First-principles data

r2SCAN+rVV10 gives vacancy-compensated Lu-doped HfO$_2$ (monoclinic, P21/c) with 6.25% Lu on cation sites and 1.56% vacancies on O sites (in-plane lattice fixed to the polar phase's (111) plane at +2% biaxial strain, most stable orientation of this phase, one Hf$_{30}$Lu$_2$O$_{63}$ special quasirandom structure) a CN_eff(Lu) of 6.3, an average bond length l$_{av}$ of Lu of 2.200 Å, a CN_eff(Hf) of 6.6, an average bond length l$_{av}$ of Hf of 2.122 Å, a CN_eff(O) of 3.4 and an average bond length l$_{av}$ of O of 2.123 Å.